Computed values

Task: estimate the AM05 result for the (110) TiAuAl surface (space group I4mm, no. 107) (10.4-Å-thick slab).
Answer: work function Φ 4.0 eV

Task: estimate the r2SCAN meta-GGA result for the (100) surface of La2RhAl4Ge2 (space group I4/mmm) (6.4 Å film).
Answer: work function Φ 3.7 eV

Task: estimate the rSCAN result for a S dopant on an I site (S_{I}) (2-fold site) in a sheet of PdTeI₂ (with 12.5% sulfur) (remark: doubtful).
Answer: work function Φ 6.0 eV

Q: What does BEEF-vdW give for the (001) ScIrGa₂ surface (space group P2₁/m, no. 11) (14.4-Å-thick slab)?
A: The work function Φ is 3.7 eV.

Q: What does r2SCAN meta-GGA give for the (11-20) Au₃Ag surface (space group P-6m2, no. 187) (8.6-Å-thick slab)?
A: The work function Φ is 4.7 eV.

Q: What does HISS give for the (001) Sc₃Ag₂Ga₄ surface (space group C2/m, no. 12) (7.3-Å-thick slab)?
A: The work function Φ is 4.3 eV.

Task: estimate the DFT-LDA result for a slab model of the (101) surface of BaPt₄Al₄ (thickness ≈ 8 Å, indices referred to the ordered cell, Zn substituted for the outermost Al).
Answer: work function Φ 4.6 eV

Q: What does r2SCAN meta-GGA give for the (11-20) surface plane of pilsenite (Bi₄Te₃) (4.5-Å-thick slab)?
A: The work function Φ is 3.9 eV.